Formula  System  Method  Result
the intermediate in the aqueous oxidation of the Si-Si bond of Si(NH2)3-SiH3 (a cluster model of silicon-rich nitride) by HO2⁻  3 further explicit waters, etchant at 1 mol/L, multistep oxidation; at this point: adduct  ωB97M-V/SMD//B3LYP-D4  Wiberg bond index (WBI) for the Si-Si bond to the departing group 0.81; IAO net charge q(Si) of the central atom 1.40 e; IAO-derived partial atomic charge on the Si being displaced 0.22 e; new-bond Si–O Wiberg index 0.44
second intermediate in the aqueous cleavage of the Si-Si bond of SiF3-Si(GeH3)3 (a cluster model of SiGe) by OH⁻  3 further explicit waters, etchant at 1 mol/L, associative path; at this point: adduct  ωB97M-V/SMD//B3LYP-D4  Wiberg bond index (WBI) for the Si-Si bond to the departing group 0.74; IAO net charge q(Si) of the central atom 1.71 e; IAO-derived partial atomic charge on the Si being displaced -0.14 e
transition state in the aqueous oxidation of the Si-Si bond of Si(SiH3)(OH)2-SiH3 (a cluster model of silicon) by H2SO5  3 further explicit waters, etchant at 1 mol/L, its parts already together, one-step oxidation; at this point: 2 Si-O bonds form, Si-Si breaks, O-O breaks and 2 H transfers  ωB97M-V/SMD//B3LYP-D4  Wiberg bond index (WBI) for the Si-Si bond to the departing group 0.82; IAO net charge q(Si) of the central atom 1.17 e; IAO-derived partial atomic charge on the Si being displaced 0.29 e; Wiberg index of the developing Si···O bond 0.37
intermediate 2 of the F⁻-induced Si-Si bond cleavage of SiH(SiH₃)₂-SiH₃, a cluster model of silicon, in water  1 further explicit water, etchant at 1 mol/L, associative path; at this point: with the bond broken and a new group on the center  ωB97M-V/SMD//B3LYP-D4  Wiberg bond index (WBI) for the Si-Si bond to the departing group 0.07; IAO net charge q(Si) of the central atom 0.69 e; IAO-derived partial atomic charge on the Si being displaced -0.21 e; new-bond Si–F Wiberg index 0.54
second transition state in the aqueous oxidation of the Si-Si bond of SiF-Si at a corner of a ten-atom cage cut from silicon and capped with H, as on a (111) face (a cluster model of silicon) by H2O2 with NH3  3 further explicit waters, etchant at 1 mol/L, its parts already together, multistep oxidation; at this point: Si-O forms, Si-Si breaks, O-O breaks and H transfer  ωB97M-V/SMD//B3LYP-D4  Wiberg bond index (WBI) for the Si-Si bond to the departing group 0.66; IAO net charge q(Si) of the central atom 0.81 e; IAO-derived partial atomic charge on the Si being displaced 0.16 e
first transition state in the aqueous cleavage of the Si-Si bond of SiH2-Si on an edge of a ten-atom cage cut from silicon and capped with H, as on a (100) face (a cluster model of silicon) by F⁻ with NH4⁺  3 further explicit waters, etchant at 1 mol/L, its parts already together, associative path; at this point: Si-F forms  ωB97M-V/SMD//B3LYP-D4  Wiberg bond index (WBI) for the Si-Si bond to the departing group 0.97; IAO net charge q(Si) of the central atom 0.45 e; IAO-derived partial atomic charge on the Si being displaced 0.02 e; Wiberg index of the developing Si···F bond 0.18
first transition state in the aqueous cleavage of the Si-Si bond of Si(OH)3-Si(SiH3)2GeH3 (a cluster model of SiGe) by HF2⁻  3 further explicit waters, etchant at 1 mol/L, associative path; at this point: Si-F forms and H transfer  ωB97M-V/SMD//B3LYP-D4  Wiberg bond index (WBI) for the Si-Si bond to the departing group 0.85; IAO net charge q(Si) of the central atom 1.58 e; IAO-derived partial atomic charge on the Si being displaced -0.21 e; Wiberg index of the developing Si···F bond 0.23
first transition state in the aqueous cleavage of the Si-Si bond of SiH(SiH3)F-SiH3 (a cluster model of silicon) by water (helped by H3PO4)  3 further explicit waters, etchant at 1 mol/L, associative path; at this point: Si-O forms and H transfer  ωB97M-V/SMD//B3LYP-D4  Wiberg bond index (WBI) for the Si-Si bond to the departing group 0.96; IAO net charge q(Si) of the central atom 0.74 e; IAO-derived partial atomic charge on the Si being displaced 0.35 e; Wiberg index of the developing Si···O bond 0.30
the second transition state in the aqueous oxidation of the Si-Si bond of SiF3-Si(GeH3)3 (a cluster model of SiGe) by H2O2  3 further explicit waters, etchant at 1 mol/L, multistep oxidation; at this point: 2 Si-O bonds form, Si-Si breaks, O-O breaks and H transfer  ωB97M-V/SMD//B3LYP-D4  Wiberg bond index (WBI) for the Si-Si bond to the departing group 0.63; IAO net charge q(Si) of the central atom 1.77 e; IAO-derived partial atomic charge on the Si being displaced -0.06 e; Wiberg index of the developing Si···O bond 0.05
second transition state in the aqueous cleavage of the Si-Si bond of Si(OH)3-SiH2PH2 (a cluster model of phosphorus-doped silicon) by F⁻  3 further explicit waters, etchant at 1 mol/L, associative path; at this point: Si-Si breaks and H transfer  ωB97M-V/SMD//B3LYP-D4  Wiberg bond index (WBI) for the Si-Si bond to the departing group 0.16; IAO net charge q(Si) of the central atom 1.94 e; IAO-derived partial atomic charge on the Si being displaced -0.22 e
second transition state in the aqueous oxidation of the Si-Si bond of SiH(OSiH3)2-SiH3 (a cluster model of silicon's native oxide) by H2O2 with NH3  3 further explicit waters, etchant at 1 mol/L, its parts already together, multistep oxidation; at this point: Si-O forms, Si-Si breaks, O-O breaks and H transfer  ωB97M-V/SMD//B3LYP-D4  Wiberg bond index (WBI) for the Si-Si bond to the departing group 0.67; IAO net charge q(Si) of the central atom 1.33 e; IAO-derived partial atomic charge on the Si being displaced 0.32 e
TS-2 of aqueous F⁻ attack cleaving the Si–Si bond in Si(SiH₃)(OH)₂-SiH₃, a silicon cluster model  1 further explicit water, etchant at 1 mol/L, associative path; at this point: Si-Si breaks  ωB97M-V/SMD//B3LYP-D4  Wiberg bond index (WBI) for the Si-Si bond to the departing group 0.06; IAO net charge q(Si) of the central atom 1.59 e; IAO-derived partial atomic charge on the Si being displaced -0.30 e
second intermediate in the aqueous oxidation of the Si-Si bond of Si(SiH3)F2-SiH3 (a cluster model of silicon) by HO2⁻  no further explicit waters, etchant at 1 mol/L, multistep oxidation; at this point: with the bond whole  ωB97M-V/SMD//B3LYP-D4  Wiberg bond index (WBI) for the Si-Si bond to the departing group 0.76; IAO net charge q(Si) of the central atom 1.00 e; IAO-derived partial atomic charge on the Si being displaced 0.64 e
second transition state in the aqueous oxidation of the Si-Si bond of SiH(OSiH3)(SiH3)-SiH3 (a cluster model of silicon's native oxide) by H2O2 with HF  3 further explicit waters, etchant at 1 mol/L, its parts already together, multistep oxidation; at this point: Si-O forms, Si-Si breaks, O-O breaks and 2 H transfers  ωB97M-V/SMD//B3LYP-D4  Wiberg bond index (WBI) for the Si-Si bond to the departing group 0.73; IAO net charge q(Si) of the central atom 0.87 e; IAO-derived partial atomic charge on the Si being displaced 0.33 e
the second intermediate in the aqueous cleavage of the Si-Si bond of SiF3-Si(SiH3)2GeH3 (a cluster model of SiGe) by HF2⁻  3 further explicit waters, etchant at 1 mol/L, associative path; at this point: adduct  ωB97M-V/SMD//B3LYP-D4  Wiberg bond index (WBI) for the Si-Si bond to the departing group 0.73; IAO net charge q(Si) of the central atom 1.76 e; IAO-derived partial atomic charge on the Si being displaced -0.23 e
second intermediate in the aqueous oxidation of the Si-Si bond of SiF3-SiF3 (a cluster model of silicon) by H2O2  3 further explicit waters, etchant at 1 mol/L, multistep oxidation; at this point: adduct  ωB97M-V/SMD//B3LYP-D4  Wiberg bond index (WBI) for the Si-Si bond to the departing group 0.81; IAO net charge q(Si) of the central atom 1.64 e; IAO-derived partial atomic charge on the Si being displaced 1.58 e; new-bond Si–O Wiberg index 0.60
transition state in the aqueous oxidation of the Si-Si bond of SiH(OSiH3)2-SiH3 (a cluster model of silicon's native oxide) by H2SO5  3 further explicit waters, etchant at 1 mol/L, its parts already together, one-step oxidation; at this point: 2 Si-O bonds form, Si-Si breaks, O-O breaks and 2 H transfers  ωB97M-V/SMD//B3LYP-D4  Wiberg bond index (WBI) for the Si-Si bond to the departing group 0.91; IAO net charge q(Si) of the central atom 1.20 e; IAO-derived partial atomic charge on the Si being displaced 0.33 e; Wiberg index of the developing Si···O bond 0.29
intermediate in the aqueous cleavage of the Si-Si bond of SiHF-Si on an edge of a ten-atom cage cut from silicon and capped with H, as on a (100) face (a cluster model of silicon) by acid hydrolysis with H3O⁺  3 further explicit waters, etchant at 1 mol/L, associative path; at this point: adduct  ωB97M-V/SMD//B3LYP-D4  Wiberg bond index (WBI) for the Si-Si bond to the departing group 0.78; IAO net charge q(Si) of the central atom 0.93 e; IAO-derived partial atomic charge on the Si being displaced -0.13 e; new-bond Si–O Wiberg index 0.62
the second transition state in the aqueous cleavage of the Si-Si bond of Si(OH)F-Si on an edge of a ten-atom cage cut from silicon and capped with H, as on a (100) face (a cluster model of silicon) by OH⁻ with N(CH3)4⁺  3 further explicit waters, etchant at 1 mol/L, its parts already together, associative path; at this point: Si-Si breaks  ωB97M-V/SMD//B3LYP-D4  Wiberg bond index (WBI) for the Si-Si bond to the departing group 0.31; IAO net charge q(Si) of the central atom 1.49 e; IAO-derived partial atomic charge on the Si being displaced -0.36 e
first transition state in the aqueous cleavage of the Si-Si bond of SiH3-SiH3 (a cluster model of silicon) by HF2⁻  2 further explicit waters, etchant at 1 mol/L, associative path; at this point: Si-F forms  ωB97M-V/SMD//B3LYP-D4  Wiberg bond index (WBI) for the Si-Si bond to the departing group 0.99; IAO net charge q(Si) of the central atom 0.50 e; IAO-derived partial atomic charge on the Si being displaced 0.35 e; Wiberg index of the developing Si···F bond 0.20
aqueous Si(OH)3-Si(SiH3)3  before any attack on the bond shown by the dash  ωB97M-V/SMD//B3LYP-D4  Wiberg bond index (WBI) for the Si-Si bond to the departing group 0.87; IAO net charge q(Si) of the central atom 1.59 e; IAO-derived partial atomic charge on the Si being displaced -0.30 e; orbital energy of the HOMO -9.661 eV; lowest virtual orbital energy εL (possibly a diffuse state) 0.694 eV
INT1 for the aqueous OH⁻ cleavage of Si-Si in SiH(SiH₃)₂-SiH₃ (cluster model of silicon)  no further explicit waters, etchant at 1 mol/L, associative path; at this point: adduct  ωB97M-V/SMD//B3LYP-D4  Wiberg bond index (WBI) for the Si-Si bond to the departing group 0.44; IAO net charge q(Si) of the central atom 0.55 e; IAO-derived partial atomic charge on the Si being displaced -0.05 e; new-bond Si–O Wiberg index 0.54
second intermediate in the aqueous cleavage of the Si-Si bond of SiH-Si at a corner of a ten-atom cage cut from silicon and capped with H, as on a (111) face (a cluster model of silicon) by HF2⁻ with NH4⁺  3 further explicit waters, etchant at 1 mol/L, its parts already together, associative path; at this point: with the bond broken and a new group on the center  ωB97M-V/SMD//B3LYP-D4  Wiberg bond index (WBI) for the Si-Si bond to the departing group 0.06; IAO net charge q(Si) of the central atom 0.68 e; IAO-derived partial atomic charge on the Si being displaced -0.25 e; new-bond Si–F Wiberg index 0.52
transition state in the aqueous oxidation of the Si-Si bond of Si(BH3⁻)(SiH3)(OH)-SiH3 (a cluster model of silicon with boron) by peracetic acid  3 further explicit waters, etchant at 1 mol/L, one-step oxidation; at this point: 2 Si-O bonds form, Si-Si breaks, O-O breaks and 2 H transfers  ωB97M-V/SMD//B3LYP-D4  Wiberg bond index (WBI) for the Si-Si bond to the departing group 0.81; IAO net charge q(Si) of the central atom 0.54 e; IAO-derived partial atomic charge on the Si being displaced 0.56 e; Wiberg index of the developing Si···O bond 0.10
the transition state in the aqueous cleavage of the Si-Si bond of SiH2(OH)-SiH3 (a cluster model of silicon) by water (helped by H3PO4)  3 further explicit waters, etchant at 1 mol/L, direct path with no adduct; at this point: Si-O forms, Si-Si breaks and 3 H transfers  ωB97M-V/SMD//B3LYP-D4  Wiberg bond index (WBI) for the Si-Si bond to the departing group 0.32; IAO net charge q(Si) of the central atom 1.26 e; IAO-derived partial atomic charge on the Si being displaced -0.21 e; Wiberg index of the developing Si···O bond 0.65